First-principles data

Compound; Space group; Method; Smallest same-spin direct gap from G0W0 on top of HSE06 [eV]; Splitting between majority- and minority-spin conduction band edges in HSE06-based G0W0 [eV]; G0W0 quasiparticle band gap with an HSE06 starting point [eV]; Energy separation between spin-up and spin-down valence band maxima from one-shot GW on HSE06 [eV]
ZnVO3; C2/c; G0W0 from HSE06; 2.42; 0.49; 2.13; 1.94
CdCuO₂; #11; G0W0 from HSE06; 2.88; 0.00; 2.29; 0.00
AlFe₂O₆V; #146; G0W0 from HSE06; 2.78; 0.27; 2.67; 1.62